We ran r²SCAN+SOC on Ta1 Ti1 [Cmmm, orthorhombic] (remark: doubtful: it includes the strain energy of another functional's geometry) and found that its enthalpy of formation is 0.09 eV atom⁻¹.
We ran PBEsol on the (10-10) face of Al1 Co1 F6 [R-3, rhombohedral] (4.3-Å-thick slab) (remark: doubtful: the cells may differ in a second way, such as a distortion that only some of them made, so their differences needn't come from the stated change) and found that its valence band maximum below the vacuum level is 8.26 eV.
We ran HSE06 on the (100) face of Cu3 O6 V1 [Cmc21, orthorhombic] (7.9-Å-thick slab) and found that its maximum spin magnetic moment on a single atom is 0.780 μB.
We ran LDA (VWN) on Sr substituting for K in KInH [R-3m] (1 in 8) and found that its computed E_gap (HOMO-LUMO) is 0.000 eV.
When the (10-10) face of rhombohedral BaBiO3 (7.1-Å-thick slab) is calculated with PBEsol, the valence band maximum below the vacuum level is 5.07 eV.
When a (010) film of TaPt2Si3 (about 9 Å thick (on the ordered crystal's own axes), with V for the outermost Ta) is calculated with HSE06, the computed electronic band gap is 0.00 eV.
When the neutral Rb self-interstitial (Rb_i) in H3 Rb1 Si1 [P21/m, monoclinic] (30-atom supercell, elemental reference states) is calculated with HSE06 (remark: doubtful: it includes the strain energy of another functional's geometry), the E_form is 2.06 eV.
We ran PET-OMat-S (machine-learned potential) on HP-LaPdSn and found that its enthalpy of formation is -0.94 eV atom⁻¹.
When a neutral vacancy on the Au sublattice (V_Au) (next to 2 Au and 6 Sn) in Au2 In1 Sn3 [P-6m2, hexagonal] (36 atoms per supercell) is calculated with WC, the average DOS within approximately ±0.4 eV of the Fermi level is 0.459 states/eV per atom.
When the (100) face of Al1 Ba1 Ge1 Zn2 [I4mm, tetragonal] (13.3-Å-thick slab) is calculated with BLYP, the computed electronic band gap is 0.00 eV.
We ran HSE06 on Zr substituting for Sc in YScAl4 [F-43m] (1 in 8) (remark: doubtful) and found that its energy of substitution is -0.22 eV.
We ran r²SCAN+rVV10 on Cd1 I4 Pb1 [C2/m, monoclinic] and found that its computed minimum direct energy gap is 2.885 eV.